Computed values

Q: What does PBEsol give for CaZr2N3 in P-3m1 (wavelength: 633, thickness: 10)?
A: The colour coordinate a* is -9, the b* component in CIE L*a*b* color space is -12, the chroma is 15, the solar absorptance α_s (flat surface) is 55 %, the T_vis (daylight, 10 nm thick film) is 72 % and the width of the photon-energy range with indefinite permittivity is 0.15 eV.

Task: estimate the r2SCAN result for Cu15Zn8GeS24 in #156 (wavelength: 555, thickness: 200).
Answer: colour coordinate a* 22, b* component in CIE L*a*b* color space -16, chroma 27, solar absorptance α_s (flat surface) 53 %, T_vis (daylight, 200 nm thick film) 18 % and width of the photon-energy range with indefinite permittivity 0.00 eV

Task: estimate the r2SCAN result for Ba4Bi3CdO12 in #167 (wavelength: 555, thickness: 200).
Answer: colour coordinate a* 0.00, b* component in CIE L*a*b* color space 1, chroma 1, solar absorptance α_s (flat surface) 80 %, T_vis (daylight, 200 nm thick film) 11 % and width of the photon-energy range with indefinite permittivity 0.00 eV

Task: estimate the r2SCAN result for Li16Cu5Ge5Te3 in #160 (wavelength: 633, thickness: 10).
Answer: colour coordinate a* 29, b* component in CIE L*a*b* color space -20, chroma 36, solar absorptance α_s (flat surface) 47 %, T_vis (daylight, 10 nm thick film) 85 % and width of the photon-energy range with indefinite permittivity 0.16 eV